DFT results

formula & symmetry & functional & average volume per atom [Å³ per atom] \\
\hline
In4SiGeO2 & C2 & DFT (r2SCAN) & 21.5 \\
HfTiTa2Ge2 & I4mm & PET-OMat-S (machine-learned potential) & 17.9 \\
Ba2LaRh & P4/nmm & r2SCAN+rVV10 & 42.3 \\
Pd2PTe3 & P-3m1 & DFT (PBEsol) & 22.1 \\
YNiGeSi & Cmcm & DFT (r2SCAN) & 16.8 \\
ordered SrTe1.5Se1.5 & Cm & PET-OMat-S (machine-learned potential) & 29.6 \\
ordered PbSe0.75Te0.25 & Imm2 & PET-MAD-S 1.6 (machine-learned potential) & 31.1 \\
Cd5HgS3Te2Se & Cm & DFT (r2SCAN) & 29.1 \\